Computed values

With r²SCAN, we obtain for ScMn2BC(111) in Cmcm a surface formation energy of 2.37 J m⁻².